Simulation summary

Task: estimate the r2SCAN+rVV10 result for TlTbP₂Se₆ (P2₁).
Answer: electron mass (at 19° from a) 0.98 m_e, electron mass (along b) 1.5 m_e and electron mass (at 19° from the normal to the ab plane) 2.2 m_e

Task: estimate the DFT (r2SCAN) result for Mn₂FeC (P2₁/c).
Answer: computed band gap 0.00 eV

Task: estimate the DFT (r2SCAN) result for In₃(BF₄)₂ (R-3m).
Answer: mean Bader charge (In) 0.66 e, mean Bader charge (B) 2.52 e and mean Bader charge (F) -0.88 e

Task: estimate the r2SCAN+rVV10 result for In₃Bi (P4/mmm).
Answer: absorption of a small sphere in water (400 to 700 nm) 7.8 μm²/μm³ and absorption of a small sphere in water (700 to 1350 nm) 1.4 μm²/μm³

Q: What does DFT (r2SCAN) give for dolomite-type Mg₀.₅Cd₀.₅CO₃?
A: The bulk over shear modulus is 2.18, the longitudinal sound speed is 6.61 km/s, the transverse sound speed is 3.53 km/s, the mean sound speed is 3.94 km/s, the Debye temperature is 539 K and the minimum lattice thermal conductivity is 1.6 W/(m K).

Task: estimate the DFT (r2SCAN) result for WFePd₁₄ (P4/mmm).
Answer: plasma frequency 3.85 eV, rms Fermi velocity 2.94 ×10⁵ m/s, resistivity times mean free path 12.1 ×10⁻¹⁶ Ω m², lowest plasma frequency 3.38 eV, highest plasma frequency 4.06 eV and resistivity times mean free path along best axis 11.5 ×10⁻¹⁶ Ω m²

Task: estimate the DFT (r2SCAN) result for Li₆CrH₈ (Fm-3m).
Answer: absorption of a small sphere in water (400 to 700 nm) 6.0 μm²/μm³ and absorption of a small sphere in water (700 to 1350 nm) 14 μm²/μm³

Q: What does DFT (r2SCAN) give for Y3NiRh2 (P-3m1)?
A: The log moment slope with log volume is 20.7 and the hydrostatic bulk modulus is 103 GPa.

Q: What does hybrid DFT (HSE06) give for Ag2CuF6 (P21/c)?
A: The computed band gap is 0.00 eV.

Task: estimate the hybrid DFT (HSE06) result for Fr₂AgSbI₆ (Fm-3m).
Answer: computed least direct gap 2.01 eV, computed band gap with spin-orbit coupling 0.78 eV and computed least direct gap with spin-orbit coupling 1.84 eV

Task: estimate the DFT (r2SCAN) result for Sc2Pd6B (P4/mmm).
Answer: states at the Fermi level per eV per atom of its element (Sc 3d) 0.36, states at the Fermi level per eV per atom of its element (Pd 4d) 0.25 and states at the Fermi level per eV per atom of its element (B 2p) 0.72

Q: What does DFT (r2SCAN) give for MgPdP (P2₁/m)?
A: The electrons per atom (filled shells, Pd 4d) is 9.3, the band centre from the Fermi level (filled shells, Pd 4d) is -3.71 eV, the electrons per atom (filled shells, P 3p) is 4.3 and the band centre from the Fermi level (filled shells, P 3p) is -3.96 eV.